Computed values

Zr8Co2FeNi [P422] by EAM (force field) (remark: doubtful: it relaxed to a cell whose proportions differ from the given one's by over 8%) → elastic constant C44 53.39 GPa, Poisson's ratio (Hill average) 0.366, longitudinal speed of sound in a polycrystal 4.912 km/s, transverse speed of sound in a polycrystal 2.255 km/s, elastic Debye temperature 288.4 K
AlNiSb [F$\bar{4}$3m] by DFT (PBEsol) → elastic constant C44 49.62 GPa, Poisson's ratio (Hill average) 0.315, longitudinal speed of sound in a polycrystal 5.153 km/s, transverse speed of sound in a polycrystal 2.679 km/s, elastic Debye temperature 346.1 K
ordered In$_{0.6}$Ga$_{0.2}$Al$_{0.2}$N [R3m] by PET-OMAD-S (machine-learned potential) → elastic constant C44 51.72 GPa, Poisson's ratio (Hill average) 0.313, Vickers hardness (empirical estimate) 9.612 GPa, longitudinal speed of sound in a polycrystal 6.127 km/s, transverse speed of sound in a polycrystal 3.199 km/s, elastic Debye temperature 445.9 K
Hg$_3$BeS$_4$ [I$\bar{4}$2m] by PET-OMAD-S (machine-learned potential) → elastic constant C44 31.07 GPa, Poisson's ratio (Hill average) 0.345, longitudinal speed of sound in a polycrystal 3.701 km/s, transverse speed of sound in a polycrystal 1.801 km/s, elastic Debye temperature 215.7 K
AlCa$_4$As [P4/mmm] by PET-OMat-S (machine-learned potential) → elastic constant C44 13.16 GPa, Poisson's ratio (Hill average) 0.264, longitudinal speed of sound in a polycrystal 4.767 km/s, transverse speed of sound in a polycrystal 2.700 km/s, elastic Debye temperature 280.3 K
CoFe$_3$Nb$_2$ [R$\bar{3}$m] by HSE06 hybrid DFT (remark: doubtful) → elastic constant C44 104.1 GPa, Poisson's ratio (Hill average) 0.311, longitudinal speed of sound in a polycrystal 5.488 km/s, transverse speed of sound in a polycrystal 2.872 km/s, elastic Debye temperature 394.5 K
AlCu$_2$Ni [F$\bar{4}$3m] by HSE12s → elastic constant C44 102.3 GPa, Poisson's ratio (Hill average) 0.371
PdCaH$_6$ [R$\bar{3}$m] by PET-MAD-S 1.6 (machine-learned potential) → elastic constant C44 21.78 GPa, Poisson's ratio (Hill average) 0.237, longitudinal speed of sound in a polycrystal 4.804 km/s, transverse speed of sound in a polycrystal 2.820 km/s, elastic Debye temperature 443.2 K
RuBaF$_6$ [R$\bar{3}$m] by SevenNet-l3i5 (machine-learned potential) → elastic constant C44 15.06 GPa, Poisson's ratio (Hill average) 0.336, longitudinal speed of sound in a polycrystal 4.015 km/s, transverse speed of sound in a polycrystal 1.998 km/s, elastic Debye temperature 268.9 K
Mo$_6$Ta$_2$Ti [P$\bar{3}$1m] by PET-OMat-S (machine-learned potential) → elastic constant C44 85.63 GPa, Poisson's ratio (Hill average) 0.345, longitudinal speed of sound in a polycrystal 5.366 km/s, transverse speed of sound in a polycrystal 2.609 km/s, elastic Debye temperature 344.2 K
ordered BeCd$_{0.5}$Hg$_{0.5}$Te$_2$ [I$\bar{4}$] by MACE-MPA-0+D3(BJ) (machine-learned potential) → elastic constant C44 31.83 GPa, Poisson's ratio (Hill average) 0.324, longitudinal speed of sound in a polycrystal 3.596 km/s, transverse speed of sound in a polycrystal 1.836 km/s, elastic Debye temperature 202.1 K
LiIBr2 [#166] by DFT (PBEsol) → elastic constant C44 -2.47 GPa
Bi3SbSe2Te4 [R3m] by PET-OMat-S+D3(BJ) (machine-learned potential) → elastic constant C44 25.11 GPa, Poisson's ratio (Hill average) 0.288
Sn$_2$PbS$_3$ [P$\bar{3}$m1] by DFT (PBEsol) → elastic constant C44 52.20 GPa, Poisson's ratio (Hill average) 0.266, longitudinal speed of sound in a polycrystal 4.137 km/s, transverse speed of sound in a polycrystal 2.335 km/s, elastic Debye temperature 266.8 K
Ni$_5$TiP [P4/mmm] by PET-OMat-S (machine-learned potential) → elastic constant C44 92.47 GPa, Poisson's ratio (Hill average) 0.315, longitudinal speed of sound in a polycrystal 6.231 km/s, transverse speed of sound in a polycrystal 3.239 km/s, elastic Debye temperature 474.3 K
CoMoVTi [F$\bar{4}$3m] by SG4 → elastic constant C44 81.33 GPa, Drude plasma energy (mean over directions) 3.216 eV, resistivity times mean free path, ρλ (mean over directions) 17.17 10⁻¹⁶ Ω m², Poisson's ratio (Hill average) 0.297, longitudinal speed of sound in a polycrystal 6.611 km/s, transverse speed of sound in a polycrystal 3.551 km/s
Ca$_3$PBr$_3$ [Pm$\bar{3}$m] by HSE06 hybrid DFT → elastic constant C44 19.72 GPa, Poisson's ratio (Hill average) 0.228, longitudinal speed of sound in a polycrystal 4.775 km/s, transverse speed of sound in a polycrystal 2.835 km/s, elastic Debye temperature 303.9 K
V$_2$Ta$_2$CN$_3$ [P3m1] by MACE-MPA-0 (machine-learned potential) → elastic constant C44 43.21 GPa, Poisson's ratio (Hill average) 0.360, longitudinal speed of sound in a polycrystal 6.304 km/s, transverse speed of sound in a polycrystal 2.950 km/s, elastic Debye temperature 459.2 K
VPbAsO$_6$ [P312] by PET-OMat-S (machine-learned potential) → elastic constant C44 40.75 GPa, Poisson's ratio (Hill average) 0.303, longitudinal speed of sound in a polycrystal 5.374 km/s, transverse speed of sound in a polycrystal 2.857 km/s, elastic Debye temperature 400.9 K
In$_5$AgS$_4$Se$_4$ [P$\bar{4}$2m] by DFT (PBEsol) → elastic constant C44 17.85 GPa, Poisson's ratio (Hill average) 0.290, longitudinal speed of sound in a polycrystal 3.127 km/s, transverse speed of sound in a polycrystal 1.701 km/s, elastic Debye temperature 189.7 K
RhLiNa$_2$H$_6$ [P$\bar{3}$m1] by PET-MAD-S 1.6 (machine-learned potential) → elastic constant C44 2.40 GPa, Poisson's ratio (Hill average) 0.295, longitudinal speed of sound in a polycrystal 3.885 km/s, transverse speed of sound in a polycrystal 2.094 km/s, elastic Debye temperature 308.6 K
ordered Cd$_{0.4}$Zn$_{0.6}$S$_{0.6}$Te$_{0.4}$ [R3m] by Stillinger-Weber (force field) → elastic constant C44 27.19 GPa, Poisson's ratio (Hill average) 0.319, longitudinal speed of sound in a polycrystal 4.927 km/s, transverse speed of sound in a polycrystal 2.540 km/s, elastic Debye temperature 289.6 K
InLiHf$_2$ [P4/mmm] by PET-OMat-S (machine-learned potential) → elastic constant C44 61.11 GPa, Poisson's ratio (Hill average) 0.314, longitudinal speed of sound in a polycrystal 3.539 km/s, transverse speed of sound in a polycrystal 1.843 km/s, elastic Debye temperature 226.2 K
ordered Ga$_{0.75}$Al$_{0.25}$P$_{0.5}$Sb$_{0.5}$ [R3m] by DFT (PBEsol) → elastic constant C44 32.03 GPa, Poisson's ratio (Hill average) 0.263, Vickers hardness (empirical estimate) 5.348 GPa, longitudinal speed of sound in a polycrystal 4.886 km/s, transverse speed of sound in a polycrystal 2.769 km/s, elastic Debye temperature 316.3 K